Simulation summary

Tc on C's site in C [Fd-3m] (net spin 2 μB at charge +1 and 1 μB at charge 0) was studied in hybrid DFT (HSE06) (remark: such energies were too low in their lab check), where its vertical emission energy if radiative (electron capture at charge +1) equals 4.05 eV, its vertical photoionization energy (electron release from charge 0) equals 4.13 eV, its vertical emission energy if radiative (hole capture at charge 0) equals 1.17 eV and its vertical photoionization energy (hole release from charge +1) equals 1.25 eV.

W on Hf's site next to interstitial H in HfZrO4 [Pc] (net spin 1 μB at charge +2 and 2 μB at charge +1, in a metastable form at charge +1) was studied in hybrid DFT (HSE06) (remark: the pair isn't bound at some charges; such energies were too low in their lab check), where its vertical emission energy if radiative (electron capture at charge +2) equals 1.38 eV and its vertical photoionization energy (electron release from charge +1) equals 3.25 eV.

Within hybrid DFT (HSE06), Fᵢ in c-In₂O₃ (net spin 2 μB at charge +1 and 1 μB at charge 0) (remark: the same atoms are lower as another defect; such energies were too low in their lab check) is found to have a vertical emission energy if radiative (electron capture at charge +1) of 1.37 eV.

Mg on Zn's site next to a vacancy of In in InGaZnO4 [P2/m] (with its cations ordered, on the In site with 6 O neighbours at a mean 2.19 Å, net spin 1 μB at charge -2 and 0 μB at charge -3) was studied in HISS (remark: the same atoms are lower as another defect; the pair isn't bound at some charges; such values missed their lab check), where its vertical emission energy if radiative (electron capture at charge -2) equals 0.50 eV, its vertical photoionization energy (electron release from charge -3) equals 3.24 eV, its vertical emission energy if radiative (hole capture at charge -3) equals 0.80 eV and its vertical photoionization energy (hole release from charge -2) equals 3.55 eV.